Calculations on the reaction P-O + HF → P-F + H-O of one molecule with one P-O bond in borophosphosilicate glass with three B and two P to 14 Si (modelled as Si28B6P4O75) (at one 1.56 Å bond picked as typical, with the attacked P bonded to 4 O, and the leaving O to 1 P and 1 Si at an angle of 151° to the bond, with the molecule beside it, before it reacts) with r2SCAN+rVV10 (remark: the glass is a bond-switching model) yield a distance between the attacked P and the leaving O of 1.56 Å, an internuclear distance r between the attacked phosphorus and the fluorine of the attacking molecule of 3.27 Å, a separation between the incoming molecule's F and the transferred H of 0.97 Å and an interatomic distance between the departing O and the migrating H of 3.94 Å. With r2SCAN on r2SCAN+rVV10 geometries, we obtain for an N atom (in BClH2N; bonded to 2 H and B; accepting an H bond from O, donating an H bond to O) of the adsorbed product of the step O-BCl2* + NH3 → O-BCl(NH2)* + HCl (earlier: BCl3 binds at O-H and loses Cl as HCl) on hydroxylated α-cristobalite SiO2(101) (single silanols, 4.9 OH/nm²) (surface coverage 0.61 nm⁻²) (remark: the product may have lower forms) a ground-state partial charge on N from Bader analysis of -1.65 e, a final-state Bader charge of N, including the core-hole charge of -1.45 e and a Bader electrons gained by the adsorbate upon core-hole creation (overestimates the charge transfer) of 0.15.